Simulation summary

Formula, Case, Functional, Remark, C_Q (e²qQ/h) of ⁶⁷Zn [MHz]
amorphous Ga-Zn-O with Ga:Zn = 1:5, "Zn atom (bonded to 4 O; 2.64 Å from the defect) at an O vacancy (charge +2; the missing O was bonded to 4 Zn; nearest metals Zn at 2.0 Å, Zn at 2.2 Å, Zn at 2.6 Å, Zn at 2.9 Å and Zn at 3.3 Å)", HSE06 on r²SCAN geometries, "such values missed their lab check; a learned potential made the glass; the sign means little, as η is near 1", 11.4